Calculated properties

Task: estimate the DFT (r2SCAN) result for a Zn atom (bonded to 5 O; 3.05 Å from the defect) at interstitial H (charge -1; as H on metal; nearest metals Zn at 1.7 Å, In at 1.8 Å, Ga at 2.9 Å, Zn at 3.0 Å and In at 3.2 Å) in amorphous InGaZnO4 (remark: not checked against measurements; a learned potential made the glass; usually not the lowest form at this charge; includes a lasting rearrangement of the glass; without the cell's charged background, about 0.2 eV higher per unit of positive charge; with the core hole its sign may differ).
Answer: initial-state Zn 1s binding-energy shift (relative to its element's mean in the defect-free film) -0.24 eV and initial-state Zn 1s binding-energy shift (relative to the same atom without the defect) -0.26 eV